Q: What does Boltzmann equation in r²SCAN+rVV10, with Al's mass set to 50 give for AlSb (F$\bar{4}$3m) (temperature: 300, mass of: Al, mass: 50.0)?
A: The mean lattice thermal conductivity at 300 K by the Boltzmann equation in r2SCAN, with one element's mass changed is 59.68 W/(m K), the lattice thermal conductivity in its best direction at 300 K by the Boltzmann equation in r2SCAN, with one element's mass changed is 59.68 W/(m K), the lattice thermal conductivity in its worst direction at 300 K by the Boltzmann equation in r2SCAN, with one element's mass changed is 59.68 W/(m K), the ratio of the best direction's lattice thermal conductivity to the worst's at 300 K by the Boltzmann equation in r2SCAN, with one element's mass changed is 1.00, the mean lattice thermal conductivity with one isotope of each element at 300 K by the Boltzmann equation in r2SCAN, with one element's mass changed is 60.91 W/(m K) and the mean width of the phonons, as a share of their frequency, at 300 K by the Boltzmann equation in r2SCAN, with one element's mass changed is 0.27 %.

Q: What does Boltzmann equation in r²SCAN+D4, with C's mass set to 28 give for Si$_3$C$_2$S$_2$ (P$\bar{4}$m2) (temperature: 300, mass of: C, mass: 28.0)?
A: The mean lattice thermal conductivity at 300 K by the Boltzmann equation in r2SCAN, with one element's mass changed is 99.46 W/(m K), the lattice thermal conductivity in its best direction at 300 K by the Boltzmann equation in r2SCAN, with one element's mass changed is 146.15 W/(m K), the lattice thermal conductivity in its worst direction at 300 K by the Boltzmann equation in r2SCAN, with one element's mass changed is 6.08 W/(m K), the ratio of the best direction's lattice thermal conductivity to the worst's at 300 K by the Boltzmann equation in r2SCAN, with one element's mass changed is 24.03, the mean lattice thermal conductivity with one isotope of each element at 300 K by the Boltzmann equation in r2SCAN, with one element's mass changed is 106.86 W/(m K) and the mean width of the phonons, as a share of their frequency, at 300 K by the Boltzmann equation in r2SCAN, with one element's mass changed is 0.22 %.

Q: What does Boltzmann equation in r²SCAN, with Ta's mass set to 92.9 give for TaHfCeO$_6$ (P312) (temperature: 300, mass of: Ta, mass: 92.9) (remark: without scattering by spins)?
A: The mean lattice thermal conductivity at 300 K by the Boltzmann equation in r2SCAN, with one element's mass changed is 5.22 W/(m K), the lattice thermal conductivity in its best direction at 300 K by the Boltzmann equation in r2SCAN, with one element's mass changed is 5.66 W/(m K), the lattice thermal conductivity in its worst direction at 300 K by the Boltzmann equation in r2SCAN, with one element's mass changed is 4.34 W/(m K), the ratio of the best direction's lattice thermal conductivity to the worst's at 300 K by the Boltzmann equation in r2SCAN, with one element's mass changed is 1.31, the mean lattice thermal conductivity with one isotope of each element at 300 K by the Boltzmann equation in r2SCAN, with one element's mass changed is 5.23 W/(m K) and the lattice thermal conductivity along a at 300 K by the Boltzmann equation in r2SCAN, with one element's mass changed is 5.66 W/(m K).

Task: estimate the Boltzmann equation in r²SCAN+rVV10, with Zn's mass set to 9 result for ZnBeTe2 (P-4m2) (temperature: 300, mass of: Zn, mass: 9.0).
Answer: mean lattice thermal conductivity at 300 K by the Boltzmann equation in r2SCAN, with one element's mass changed 36.87 W/(m K), lattice thermal conductivity in its best direction at 300 K by the Boltzmann equation in r2SCAN, with one element's mass changed 38.30 W/(m K), lattice thermal conductivity in its worst direction at 300 K by the Boltzmann equation in r2SCAN, with one element's mass changed 34.02 W/(m K), ratio of the best direction's lattice thermal conductivity to the worst's at 300 K by the Boltzmann equation in r2SCAN, with one element's mass changed 1.13, mean lattice thermal conductivity with one isotope of each element at 300 K by the Boltzmann equation in r2SCAN, with one element's mass changed 45.02 W/(m K) and mean width of the phonons, as a share of their frequency, at 300 K by the Boltzmann equation in r2SCAN, with one element's mass changed 0.57 %

Q: What does Boltzmann equation in r²SCAN, with B's mass set to 30 give for WErB$_4$ (Pbam) (temperature: 300, mass of: B, mass: 30.0)?
A: The mean lattice thermal conductivity at 300 K by the Boltzmann equation in r2SCAN, with one element's mass changed is 22.28 W/(m K), the lattice thermal conductivity in its best direction at 300 K by the Boltzmann equation in r2SCAN, with one element's mass changed is 24.68 W/(m K), the lattice thermal conductivity in its worst direction at 300 K by the Boltzmann equation in r2SCAN, with one element's mass changed is 19.54 W/(m K), the ratio of the best direction's lattice thermal conductivity to the worst's at 300 K by the Boltzmann equation in r2SCAN, with one element's mass changed is 1.26, the mean lattice thermal conductivity with one isotope of each element at 300 K by the Boltzmann equation in r2SCAN, with one element's mass changed is 23.59 W/(m K) and the mean width of the phonons, as a share of their frequency, at 300 K by the Boltzmann equation in r2SCAN, with one element's mass changed is 0.38 %.

Task: estimate the Boltzmann equation in r²SCAN+rVV10, with Po's mass set to 79 result for Be$_5$PoTe$_4$ (R3m) (temperature: 300, mass of: Po, mass: 79.0).
Answer: mean lattice thermal conductivity at 300 K by the Boltzmann equation in r2SCAN, with one element's mass changed 56.10 W/(m K), lattice thermal conductivity in its best direction at 300 K by the Boltzmann equation in r2SCAN, with one element's mass changed 66.26 W/(m K), lattice thermal conductivity in its worst direction at 300 K by the Boltzmann equation in r2SCAN, with one element's mass changed 35.76 W/(m K), ratio of the best direction's lattice thermal conductivity to the worst's at 300 K by the Boltzmann equation in r2SCAN, with one element's mass changed 1.85, mean lattice thermal conductivity with one isotope of each element at 300 K by the Boltzmann equation in r2SCAN, with one element's mass changed 90.73 W/(m K) and mean width of the phonons, as a share of their frequency, at 300 K by the Boltzmann equation in r2SCAN, with one element's mass changed 0.21 %

Q: What does Boltzmann equation in r²SCAN, with Rh's mass set to 27 give for RhBO3 (R-3c) (temperature: 300, mass of: Rh, mass: 27.0)?
A: The mean lattice thermal conductivity at 300 K by the Boltzmann equation in r2SCAN, with one element's mass changed is 72.23 W/(m K), the lattice thermal conductivity in its best direction at 300 K by the Boltzmann equation in r2SCAN, with one element's mass changed is 75.76 W/(m K), the lattice thermal conductivity in its worst direction at 300 K by the Boltzmann equation in r2SCAN, with one element's mass changed is 70.47 W/(m K), the ratio of the best direction's lattice thermal conductivity to the worst's at 300 K by the Boltzmann equation in r2SCAN, with one element's mass changed is 1.08, the mean lattice thermal conductivity with one isotope of each element at 300 K by the Boltzmann equation in r2SCAN, with one element's mass changed is 73.55 W/(m K) and the mean width of the phonons, as a share of their frequency, at 300 K by the Boltzmann equation in r2SCAN, with one element's mass changed is 0.34 %.

Q: What does Boltzmann equation in r²SCAN+D4, with Ga's mass set to 130 give for ordered Ga0.5Al0.5SiSe (#164) (temperature: 300, mass of: Ga, mass: 130.0)?
A: The mean lattice thermal conductivity at 300 K by the Boltzmann equation in r2SCAN, with one element's mass changed is 17.53 W/(m K), the lattice thermal conductivity in its best direction at 300 K by the Boltzmann equation in r2SCAN, with one element's mass changed is 25.92 W/(m K), the lattice thermal conductivity in its worst direction at 300 K by the Boltzmann equation in r2SCAN, with one element's mass changed is 0.74 W/(m K), the ratio of the best direction's lattice thermal conductivity to the worst's at 300 K by the Boltzmann equation in r2SCAN, with one element's mass changed is 35.01, the mean lattice thermal conductivity with one isotope of each element at 300 K by the Boltzmann equation in r2SCAN, with one element's mass changed is 19.28 W/(m K) and the mean width of the phonons, as a share of their frequency, at 300 K by the Boltzmann equation in r2SCAN, with one element's mass changed is 0.51 %.

Task: estimate the Boltzmann equation in r²SCAN, with Hg's mass set to 67 result for Cu3Hg2Ga3Ge4Te16 (P-4) (temperature: 300, mass of: Hg, mass: 67.0).
Answer: mean lattice thermal conductivity at 300 K by the Boltzmann equation in r2SCAN, with one element's mass changed 2.14 W/(m K), lattice thermal conductivity in its best direction at 300 K by the Boltzmann equation in r2SCAN, with one element's mass changed 2.59 W/(m K), lattice thermal conductivity in its worst direction at 300 K by the Boltzmann equation in r2SCAN, with one element's mass changed 1.91 W/(m K), ratio of the best direction's lattice thermal conductivity to the worst's at 300 K by the Boltzmann equation in r2SCAN, with one element's mass changed 1.35, mean lattice thermal conductivity with one isotope of each element at 300 K by the Boltzmann equation in r2SCAN, with one element's mass changed 2.16 W/(m K) and mean width of the phonons, as a share of their frequency, at 300 K by the Boltzmann equation in r2SCAN, with one element's mass changed 1.69 %

Q: What does Boltzmann equation in r²SCAN+rVV10, with Ni's mass set to 106.4 give for NiGeS (P213) (temperature: 300, mass of: Ni, mass: 106.4)?
A: The mean lattice thermal conductivity at 300 K by the Boltzmann equation in r2SCAN, with one element's mass changed is 21.00 W/(m K), the lattice thermal conductivity in its best direction at 300 K by the Boltzmann equation in r2SCAN, with one element's mass changed is 21.00 W/(m K), the lattice thermal conductivity in its worst direction at 300 K by the Boltzmann equation in r2SCAN, with one element's mass changed is 21.00 W/(m K), the ratio of the best direction's lattice thermal conductivity to the worst's at 300 K by the Boltzmann equation in r2SCAN, with one element's mass changed is 1.00, the mean lattice thermal conductivity with one isotope of each element at 300 K by the Boltzmann equation in r2SCAN, with one element's mass changed is 22.39 W/(m K) and the mean width of the phonons, as a share of their frequency, at 300 K by the Boltzmann equation in r2SCAN, with one element's mass changed is 0.40 %.

Q: What does Boltzmann equation in r²SCAN, with V's mass set to 58.7 give for VMg$_2$O$_3$ (P$\bar{3}$m1) (temperature: 300, mass of: V, mass: 58.7) (remark: without scattering by spins)?
A: The mean lattice thermal conductivity at 300 K by the Boltzmann equation in r2SCAN, with one element's mass changed is 25.83 W/(m K), the lattice thermal conductivity in its best direction at 300 K by the Boltzmann equation in r2SCAN, with one element's mass changed is 27.55 W/(m K), the lattice thermal conductivity in its worst direction at 300 K by the Boltzmann equation in r2SCAN, with one element's mass changed is 22.37 W/(m K), the ratio of the best direction's lattice thermal conductivity to the worst's at 300 K by the Boltzmann equation in r2SCAN, with one element's mass changed is 1.23, the mean lattice thermal conductivity with one isotope of each element at 300 K by the Boltzmann equation in r2SCAN, with one element's mass changed is 27.75 W/(m K) and the lattice thermal conductivity along a at 300 K by the Boltzmann equation in r2SCAN, with one element's mass changed is 27.55 W/(m K).

Task: estimate the Boltzmann equation in r²SCAN, with S's mass set to 127.6 result for ordered BeSe$_{0.5}$S$_{0.5}$ (I$\bar{4}$2d) (temperature: 300, mass of: S, mass: 127.6).
Answer: mean lattice thermal conductivity at 300 K by the Boltzmann equation in r2SCAN, with one element's mass changed 56.85 W/(m K), lattice thermal conductivity in its best direction at 300 K by the Boltzmann equation in r2SCAN, with one element's mass changed 60.05 W/(m K), lattice thermal conductivity in its worst direction at 300 K by the Boltzmann equation in r2SCAN, with one element's mass changed 55.24 W/(m K), ratio of the best direction's lattice thermal conductivity to the worst's at 300 K by the Boltzmann equation in r2SCAN, with one element's mass changed 1.09, mean lattice thermal conductivity with one isotope of each element at 300 K by the Boltzmann equation in r2SCAN, with one element's mass changed 73.18 W/(m K) and mean width of the phonons, as a share of their frequency, at 300 K by the Boltzmann equation in r2SCAN, with one element's mass changed 0.40 %

Task: estimate the Boltzmann equation in r²SCAN, with Ga's mass set to 45 result for GaAlB$_2$O$_6$ (R$\bar{3}$) (temperature: 300, grain: 20, mass of: Ga, mass: 45.0).
Answer: mean lattice thermal conductivity at 300 K by the Boltzmann equation in r2SCAN, with one element's mass changed 25.77 W/(m K), lattice thermal conductivity in its best direction at 300 K by the Boltzmann equation in r2SCAN, with one element's mass changed 26.35 W/(m K), lattice thermal conductivity in its worst direction at 300 K by the Boltzmann equation in r2SCAN, with one element's mass changed 24.62 W/(m K), ratio of the best direction's lattice thermal conductivity to the worst's at 300 K by the Boltzmann equation in r2SCAN, with one element's mass changed 1.07, mean lattice thermal conductivity with one isotope of each element at 300 K by the Boltzmann equation in r2SCAN, with one element's mass changed 26.24 W/(m K) and mean width of the phonons, as a share of their frequency, at 300 K by the Boltzmann equation in r2SCAN, with one element's mass changed 0.74 %

Q: What does Boltzmann equation in r²SCAN+rVV10, with Hg's mass set to 108 give for GaHg$_2$AgTe$_4$ (I$\bar{4}$2m) (temperature: 300, mass of: Hg, mass: 108.0)?
A: The mean lattice thermal conductivity at 300 K by the Boltzmann equation in r2SCAN, with one element's mass changed is 0.70 W/(m K), the lattice thermal conductivity in its best direction at 300 K by the Boltzmann equation in r2SCAN, with one element's mass changed is 0.74 W/(m K), the lattice thermal conductivity in its worst direction at 300 K by the Boltzmann equation in r2SCAN, with one element's mass changed is 0.62 W/(m K), the ratio of the best direction's lattice thermal conductivity to the worst's at 300 K by the Boltzmann equation in r2SCAN, with one element's mass changed is 1.19, the mean lattice thermal conductivity with one isotope of each element at 300 K by the Boltzmann equation in r2SCAN, with one element's mass changed is 0.71 W/(m K) and the mean width of the phonons, as a share of their frequency, at 300 K by the Boltzmann equation in r2SCAN, with one element's mass changed is 7.09 %.

Task: estimate the Boltzmann equation in r²SCAN, with Sn's mass set to 28 result for kesterite SnZnAg$_2$Te$_4$ (temperature: 300, mass of: Sn, mass: 28.0).
Answer: mean lattice thermal conductivity at 300 K by the Boltzmann equation in r2SCAN, with one element's mass changed 1.57 W/(m K), lattice thermal conductivity in its best direction at 300 K by the Boltzmann equation in r2SCAN, with one element's mass changed 1.64 W/(m K), lattice thermal conductivity in its worst direction at 300 K by the Boltzmann equation in r2SCAN, with one element's mass changed 1.53 W/(m K), ratio of the best direction's lattice thermal conductivity to the worst's at 300 K by the Boltzmann equation in r2SCAN, with one element's mass changed 1.07, mean lattice thermal conductivity with one isotope of each element at 300 K by the Boltzmann equation in r2SCAN, with one element's mass changed 1.58 W/(m K) and mean width of the phonons, as a share of their frequency, at 300 K by the Boltzmann equation in r2SCAN, with one element's mass changed 3.53 %

Task: estimate the Boltzmann equation in r²SCAN, with Ca's mass set to 112 result for HfCaO$_3$ (R$\bar{3}$) (temperature: 300, mass of: Ca, mass: 112.0).
Answer: mean lattice thermal conductivity at 300 K by the Boltzmann equation in r2SCAN, with one element's mass changed 9.79 W/(m K), lattice thermal conductivity in its best direction at 300 K by the Boltzmann equation in r2SCAN, with one element's mass changed 10.60 W/(m K), lattice thermal conductivity in its worst direction at 300 K by the Boltzmann equation in r2SCAN, with one element's mass changed 8.17 W/(m K), ratio of the best direction's lattice thermal conductivity to the worst's at 300 K by the Boltzmann equation in r2SCAN, with one element's mass changed 1.30, mean lattice thermal conductivity with one isotope of each element at 300 K by the Boltzmann equation in r2SCAN, with one element's mass changed 9.89 W/(m K) and mean width of the phonons, as a share of their frequency, at 300 K by the Boltzmann equation in r2SCAN, with one element's mass changed 1.87 %

Task: estimate the Boltzmann equation in r²SCAN+rVV10, with Hg's mass set to 54.9 result for Mn$_5$HgTl$_2$Rb$_2$Te$_8$ (P2$_1$2$_1$2) (temperature: 300, mass of: Hg, mass: 54.9) (remark: without scattering by spins).
Answer: mean lattice thermal conductivity at 300 K by the Boltzmann equation in r2SCAN, with one element's mass changed 0.25 W/(m K), lattice thermal conductivity in its best direction at 300 K by the Boltzmann equation in r2SCAN, with one element's mass changed 0.31 W/(m K), lattice thermal conductivity in its worst direction at 300 K by the Boltzmann equation in r2SCAN, with one element's mass changed 0.16 W/(m K), ratio of the best direction's lattice thermal conductivity to the worst's at 300 K by the Boltzmann equation in r2SCAN, with one element's mass changed 1.97, mean lattice thermal conductivity with one isotope of each element at 300 K by the Boltzmann equation in r2SCAN, with one element's mass changed 0.25 W/(m K) and lattice thermal conductivity along a at 300 K by the Boltzmann equation in r2SCAN, with one element's mass changed 0.31 W/(m K)

Task: estimate the Boltzmann equation in r²SCAN, with Ta's mass set to 92.9 result for YTaNb2O6 (C2221) (temperature: 300, mass of: Ta, mass: 92.9).
Answer: mean lattice thermal conductivity at 300 K by the Boltzmann equation in r2SCAN, with one element's mass changed 27.71 W/(m K), lattice thermal conductivity in its best direction at 300 K by the Boltzmann equation in r2SCAN, with one element's mass changed 37.55 W/(m K), lattice thermal conductivity in its worst direction at 300 K by the Boltzmann equation in r2SCAN, with one element's mass changed 10.69 W/(m K), ratio of the best direction's lattice thermal conductivity to the worst's at 300 K by the Boltzmann equation in r2SCAN, with one element's mass changed 3.51, mean lattice thermal conductivity with one isotope of each element at 300 K by the Boltzmann equation in r2SCAN, with one element's mass changed 27.74 W/(m K) and mean width of the phonons, as a share of their frequency, at 300 K by the Boltzmann equation in r2SCAN, with one element's mass changed 0.43 %

Task: estimate the Boltzmann equation in r²SCAN, with Mg's mass set to 65.4 result for Be$_2$MgS$_3$ (I$\bar{4}$m2) (temperature: 300, grain: 20, mass of: Mg, mass: 65.4).
Answer: mean lattice thermal conductivity at 300 K by the Boltzmann equation in r2SCAN, with one element's mass changed 23.29 W/(m K), lattice thermal conductivity in its best direction at 300 K by the Boltzmann equation in r2SCAN, with one element's mass changed 27.94 W/(m K), lattice thermal conductivity in its worst direction at 300 K by the Boltzmann equation in r2SCAN, with one element's mass changed 13.98 W/(m K), ratio of the best direction's lattice thermal conductivity to the worst's at 300 K by the Boltzmann equation in r2SCAN, with one element's mass changed 2.00, mean lattice thermal conductivity with one isotope of each element at 300 K by the Boltzmann equation in r2SCAN, with one element's mass changed 25.04 W/(m K) and mean width of the phonons, as a share of their frequency, at 300 K by the Boltzmann equation in r2SCAN, with one element's mass changed 0.67 %

Task: estimate the Boltzmann equation in r²SCAN, with Al's mass set to 10.8 result for AlB$_3$N$_4$ (P$\bar{4}$3m) (temperature: 300, mass of: Al, mass: 10.8).
Answer: mean lattice thermal conductivity at 300 K by the Boltzmann equation in r2SCAN, with one element's mass changed 147.74 W/(m K), lattice thermal conductivity in its best direction at 300 K by the Boltzmann equation in r2SCAN, with one element's mass changed 147.74 W/(m K), lattice thermal conductivity in its worst direction at 300 K by the Boltzmann equation in r2SCAN, with one element's mass changed 147.74 W/(m K), ratio of the best direction's lattice thermal conductivity to the worst's at 300 K by the Boltzmann equation in r2SCAN, with one element's mass changed 1.00, mean lattice thermal conductivity with one isotope of each element at 300 K by the Boltzmann equation in r2SCAN, with one element's mass changed 162.19 W/(m K) and mean width of the phonons, as a share of their frequency, at 300 K by the Boltzmann equation in r2SCAN, with one element's mass changed 0.22 %

Task: estimate the Boltzmann equation in r²SCAN, with Al's mass set to 69.7 result for CuAu-ordered Ga$_{0.5}$Al$_{0.5}$N (P$\bar{4}$m2) (temperature: 300, mass of: Al, mass: 69.7).
Answer: mean lattice thermal conductivity at 300 K by the Boltzmann equation in r2SCAN, with one element's mass changed 225.89 W/(m K), lattice thermal conductivity in its best direction at 300 K by the Boltzmann equation in r2SCAN, with one element's mass changed 230.98 W/(m K), lattice thermal conductivity in its worst direction at 300 K by the Boltzmann equation in r2SCAN, with one element's mass changed 215.72 W/(m K), ratio of the best direction's lattice thermal conductivity to the worst's at 300 K by the Boltzmann equation in r2SCAN, with one element's mass changed 1.07, mean lattice thermal conductivity with one isotope of each element at 300 K by the Boltzmann equation in r2SCAN, with one element's mass changed 284.76 W/(m K) and mean width of the phonons, as a share of their frequency, at 300 K by the Boltzmann equation in r2SCAN, with one element's mass changed 0.18 %

Q: What does Boltzmann equation in r²SCAN, with In's mass set to 52 give for CrInS$_3$ (R$\bar{3}$) (temperature: 300, mass of: In, mass: 52.0) (remark: without scattering by spins)?
A: The mean lattice thermal conductivity at 300 K by the Boltzmann equation in r2SCAN, with one element's mass changed is 6.32 W/(m K), the lattice thermal conductivity in its best direction at 300 K by the Boltzmann equation in r2SCAN, with one element's mass changed is 6.35 W/(m K), the lattice thermal conductivity in its worst direction at 300 K by the Boltzmann equation in r2SCAN, with one element's mass changed is 6.26 W/(m K), the ratio of the best direction's lattice thermal conductivity to the worst's at 300 K by the Boltzmann equation in r2SCAN, with one element's mass changed is 1.01, the mean lattice thermal conductivity with one isotope of each element at 300 K by the Boltzmann equation in r2SCAN, with one element's mass changed is 6.34 W/(m K) and the lattice thermal conductivity along a at 300 K by the Boltzmann equation in r2SCAN, with one element's mass changed is 6.35 W/(m K).

Task: estimate the Boltzmann equation in r²SCAN, with Si's mass set to 300 result for antifluorite Ca$_2$Si (temperature: 300, mass of: Si, mass: 300.0).
Answer: mean lattice thermal conductivity at 300 K by the Boltzmann equation in r2SCAN, with one element's mass changed 4.18 W/(m K), lattice thermal conductivity in its best direction at 300 K by the Boltzmann equation in r2SCAN, with one element's mass changed 4.18 W/(m K), lattice thermal conductivity in its worst direction at 300 K by the Boltzmann equation in r2SCAN, with one element's mass changed 4.18 W/(m K), ratio of the best direction's lattice thermal conductivity to the worst's at 300 K by the Boltzmann equation in r2SCAN, with one element's mass changed 1.00, mean lattice thermal conductivity with one isotope of each element at 300 K by the Boltzmann equation in r2SCAN, with one element's mass changed 4.24 W/(m K) and mean width of the phonons, as a share of their frequency, at 300 K by the Boltzmann equation in r2SCAN, with one element's mass changed 2.27 %

Q: What does Boltzmann equation in r²SCAN, with S's mass set to 127.6 give for Sn$_6$Co$_4$Te$_3$S$_3$ (R$\bar{3}$) (temperature: 300, mass of: S, mass: 127.6)?
A: The mean lattice thermal conductivity at 300 K by the Boltzmann equation in r2SCAN, with one element's mass changed is 0.90 W/(m K), the lattice thermal conductivity in its best direction at 300 K by the Boltzmann equation in r2SCAN, with one element's mass changed is 0.95 W/(m K), the lattice thermal conductivity in its worst direction at 300 K by the Boltzmann equation in r2SCAN, with one element's mass changed is 0.88 W/(m K), the ratio of the best direction's lattice thermal conductivity to the worst's at 300 K by the Boltzmann equation in r2SCAN, with one element's mass changed is 1.09, the mean lattice thermal conductivity with one isotope of each element at 300 K by the Boltzmann equation in r2SCAN, with one element's mass changed is 0.92 W/(m K) and the mean width of the phonons, as a share of their frequency, at 300 K by the Boltzmann equation in r2SCAN, with one element's mass changed is 1.98 %.

Q: What does Boltzmann equation in r²SCAN+rVV10, with Ca's mass set to 173 give for Al$_2$CaSb$_2$ (R$\bar{3}$m) (temperature: 300, mass of: Ca, mass: 173.0)?
A: The mean lattice thermal conductivity at 300 K by the Boltzmann equation in r2SCAN, with one element's mass changed is 4.89 W/(m K), the lattice thermal conductivity in its best direction at 300 K by the Boltzmann equation in r2SCAN, with one element's mass changed is 5.05 W/(m K), the lattice thermal conductivity in its worst direction at 300 K by the Boltzmann equation in r2SCAN, with one element's mass changed is 4.56 W/(m K), the ratio of the best direction's lattice thermal conductivity to the worst's at 300 K by the Boltzmann equation in r2SCAN, with one element's mass changed is 1.11, the mean lattice thermal conductivity with one isotope of each element at 300 K by the Boltzmann equation in r2SCAN, with one element's mass changed is 4.97 W/(m K) and the mean width of the phonons, as a share of their frequency, at 300 K by the Boltzmann equation in r2SCAN, with one element's mass changed is 0.82 %.

Q: What does Boltzmann equation in r²SCAN, with Cu's mass set to 197 give for 3R-AlCuO$_2$ (temperature: 300, mass of: Cu, mass: 197.0)?
A: The mean lattice thermal conductivity at 300 K by the Boltzmann equation in r2SCAN, with one element's mass changed is 61.20 W/(m K), the lattice thermal conductivity in its best direction at 300 K by the Boltzmann equation in r2SCAN, with one element's mass changed is 74.93 W/(m K), the lattice thermal conductivity in its worst direction at 300 K by the Boltzmann equation in r2SCAN, with one element's mass changed is 54.34 W/(m K), the ratio of the best direction's lattice thermal conductivity to the worst's at 300 K by the Boltzmann equation in r2SCAN, with one element's mass changed is 1.38, the mean lattice thermal conductivity with one isotope of each element at 300 K by the Boltzmann equation in r2SCAN, with one element's mass changed is 63.97 W/(m K) and the mean width of the phonons, as a share of their frequency, at 300 K by the Boltzmann equation in r2SCAN, with one element's mass changed is 1.97 %.

Task: estimate the Boltzmann equation in r²SCAN+rVV10, with Se's mass set to 32.1 result for ZnCdHg$_2$Se$_4$ (P$\bar{4}$2m) (temperature: 300, mass of: Se, mass: 32.1).
Answer: mean lattice thermal conductivity at 300 K by the Boltzmann equation in r2SCAN, with one element's mass changed 0.81 W/(m K), lattice thermal conductivity in its best direction at 300 K by the Boltzmann equation in r2SCAN, with one element's mass changed 0.93 W/(m K), lattice thermal conductivity in its worst direction at 300 K by the Boltzmann equation in r2SCAN, with one element's mass changed 0.57 W/(m K), ratio of the best direction's lattice thermal conductivity to the worst's at 300 K by the Boltzmann equation in r2SCAN, with one element's mass changed 1.63, mean lattice thermal conductivity with one isotope of each element at 300 K by the Boltzmann equation in r2SCAN, with one element's mass changed 0.83 W/(m K) and mean width of the phonons, as a share of their frequency, at 300 K by the Boltzmann equation in r2SCAN, with one element's mass changed 4.78 %

Task: estimate the Boltzmann equation in r²SCAN, with Cr's mass set to 27 result for orthorhombic VCrO$_4$ (Cmcm) (temperature: 300, mass of: Cr, mass: 27.0) (remark: without scattering by spins).
Answer: mean lattice thermal conductivity at 300 K by the Boltzmann equation in r2SCAN, with one element's mass changed 30.53 W/(m K), lattice thermal conductivity in its best direction at 300 K by the Boltzmann equation in r2SCAN, with one element's mass changed 32.13 W/(m K), lattice thermal conductivity in its worst direction at 300 K by the Boltzmann equation in r2SCAN, with one element's mass changed 28.70 W/(m K), ratio of the best direction's lattice thermal conductivity to the worst's at 300 K by the Boltzmann equation in r2SCAN, with one element's mass changed 1.12, mean lattice thermal conductivity with one isotope of each element at 300 K by the Boltzmann equation in r2SCAN, with one element's mass changed 30.64 W/(m K) and lattice thermal conductivity along a at 300 K by the Boltzmann equation in r2SCAN, with one element's mass changed 30.77 W/(m K)

Q: What does Boltzmann equation in r²SCAN, with Co's mass set to 69.7 give for Al$_4$Co$_2$O$_9$ (P$\bar{3}$c1) (temperature: 300, mass of: Co, mass: 69.7)?
A: The mean lattice thermal conductivity at 300 K by the Boltzmann equation in r2SCAN, with one element's mass changed is 32.08 W/(m K), the lattice thermal conductivity in its best direction at 300 K by the Boltzmann equation in r2SCAN, with one element's mass changed is 32.16 W/(m K), the lattice thermal conductivity in its worst direction at 300 K by the Boltzmann equation in r2SCAN, with one element's mass changed is 31.92 W/(m K), the ratio of the best direction's lattice thermal conductivity to the worst's at 300 K by the Boltzmann equation in r2SCAN, with one element's mass changed is 1.01, the mean lattice thermal conductivity with one isotope of each element at 300 K by the Boltzmann equation in r2SCAN, with one element's mass changed is 32.35 W/(m K) and the mean width of the phonons, as a share of their frequency, at 300 K by the Boltzmann equation in r2SCAN, with one element's mass changed is 0.50 %.

Q: What does Boltzmann equation in r²SCAN, with K's mass set to 133 give for KGaSi7Te12 (P1) (temperature: 300, mass of: K, mass: 133.0)?
A: The mean lattice thermal conductivity at 300 K by the Boltzmann equation in r2SCAN, with one element's mass changed is 0.25 W/(m K), the lattice thermal conductivity in its best direction at 300 K by the Boltzmann equation in r2SCAN, with one element's mass changed is 0.29 W/(m K), the lattice thermal conductivity in its worst direction at 300 K by the Boltzmann equation in r2SCAN, with one element's mass changed is 0.23 W/(m K), the ratio of the best direction's lattice thermal conductivity to the worst's at 300 K by the Boltzmann equation in r2SCAN, with one element's mass changed is 1.25, the mean lattice thermal conductivity with one isotope of each element at 300 K by the Boltzmann equation in r2SCAN, with one element's mass changed is 0.26 W/(m K) and the mean width of the phonons, as a share of their frequency, at 300 K by the Boltzmann equation in r2SCAN, with one element's mass changed is 4.00 %.

Task: estimate the Boltzmann equation in r²SCAN, with Os's mass set to 101.1 result for YOsBeB (Pna21) (temperature: 300, mass of: Os, mass: 101.1).
Answer: mean lattice thermal conductivity at 300 K by the Boltzmann equation in r2SCAN, with one element's mass changed 22.93 W/(m K), lattice thermal conductivity in its best direction at 300 K by the Boltzmann equation in r2SCAN, with one element's mass changed 24.44 W/(m K), lattice thermal conductivity in its worst direction at 300 K by the Boltzmann equation in r2SCAN, with one element's mass changed 21.42 W/(m K), ratio of the best direction's lattice thermal conductivity to the worst's at 300 K by the Boltzmann equation in r2SCAN, with one element's mass changed 1.14, mean lattice thermal conductivity with one isotope of each element at 300 K by the Boltzmann equation in r2SCAN, with one element's mass changed 23.26 W/(m K) and mean width of the phonons, as a share of their frequency, at 300 K by the Boltzmann equation in r2SCAN, with one element's mass changed 0.55 %

Q: What does Boltzmann equation in r²SCAN, with Ca's mass set to 173.1 give for GaZnCaSi$_5$As$_2$ (P$\bar{3}$m1) (temperature: 300, mass of: Ca, mass: 173.1)?
A: The mean lattice thermal conductivity at 300 K by the Boltzmann equation in r2SCAN, with one element's mass changed is 10.80 W/(m K), the lattice thermal conductivity in its best direction at 300 K by the Boltzmann equation in r2SCAN, with one element's mass changed is 15.13 W/(m K), the lattice thermal conductivity in its worst direction at 300 K by the Boltzmann equation in r2SCAN, with one element's mass changed is 2.16 W/(m K), the ratio of the best direction's lattice thermal conductivity to the worst's at 300 K by the Boltzmann equation in r2SCAN, with one element's mass changed is 7.01, the mean lattice thermal conductivity with one isotope of each element at 300 K by the Boltzmann equation in r2SCAN, with one element's mass changed is 11.57 W/(m K) and the mean width of the phonons, as a share of their frequency, at 300 K by the Boltzmann equation in r2SCAN, with one element's mass changed is 0.93 %.